Calculated properties

Sr$_{2}$Mn$_{2}$ZnPb$_{3}$ (I4mm) by PBE -> density of states at the Fermi level 0.805 states/eV per atom, spin polarization around the Fermi energy -24.26 %, largest on-site spin moment 3.367 μB
ZnSnO$_{2}$ (P4mm) by PBE+D3(BJ) -> cell volume per atom 17 Å^3/atom
NaCuO (I4/mmm) by PBE -> calculated band gap 1.3 eV
In$_{2}$AlAs$_{2}$Sb (P3m1), -2.4% (0001) biaxial strain by r²SCAN -> lowest zone-center optical phonon frequency (negative if imaginary) 33.54 cm⁻¹
Al$_{3}$B$_{5}$N$_{8}$ (Imm2) by PBE+D3(BJ) -> longest Al bond length in the first coordination shell 1.763 Å
SnSi$_{2}$ (P$\bar{3}$m1) by r²SCAN -> cell volume per atom 24 Å^3/atom
KBaPbNbO$_{6}$ (F$\bar{4}$3m) by MACE-MPA-0 (machine-learned potential) -> longitudinal wave speed c$_{L}$ in a polycrystal 5.934 km/s, aggregate shear-wave velocity V$_{S}$ 3.390 km/s, Θ$_{D}$ (elastic) 455.0 K
ordered Ge$_{0.5}$Sn$_{2.5}$N$_{4}$ (Pm) by PBEsol -> lowest zone-center optical phonon frequency (negative if imaginary) -70.41 cm⁻¹
NaLiNb$_{2}$O$_{6}$ (R3), uniaxial strain ε = -2.4% along [0001] by PBEsol -> harmonic mean of the directional hole effective masses 2.573 m0, E$_{strained}$ − E$_{unstrained}$ 3.759 meV atom⁻¹, uniaxial stress σ (positive in tension) -4.287 GPa
MgCoO$_{2}$ (Ama2) by rigid-ion Morse (force field) -> lowest zone-center optical phonon frequency (negative if imaginary) 62.01 cm⁻¹
BaCaAl7Ga (P2), +1% biaxial strain in the (010) plane by PBE (remark: doubtful) -> density of electronic states g(E) within roughly 0.2 eV on either side of the Fermi level 0.264 states/eV per atom
Cd$_{2}$HfSnO$_{6}$ (R3) by MACE-MPA-0 (machine-learned potential) -> bulk modulus 132 GPa